Calculated properties

When ThP2O7 (P-1) is calculated with HSEsol, the formation enthalpy is -3.0 eV/atom.

We ran r2SCAN+U on Ba₃CuV₄(PO₄)₈ (P1) and found that its formation enthalpy is -2.6 eV/atom.